Computed values

Compound; Case; Method; Remark; Apparent activation energy relative to the separated reactants [eV]; ΔE‡ (from the adsorbed state) [eV]; Increase in TS energy caused by the inhibitor, relative to the uninhibited surface, each at its best site [eV]; ΔE_rxn (separated reactants → adsorbed products) [eV]; Reaction energy from the separated reactants to the separated products [eV]
OH-terminated amorphous SiO2 (4.1 OH nm⁻²); "reaction Mo(CO)6 → Mo(CO)5* + CO at a full inhibitor layer of methanesulfonic acid (bound by MeSO3H + OH* → CH3SO3* + H2O; 3.4 per nm²), 1.45 nm² supercell"; optB88-vdW//r²SCAN+rVV10; "not checked against measurements; one patch of a glass that a learned potential made; the slab has a lower form"; 1.21; 2.00; 1.07; 1.03; 1.22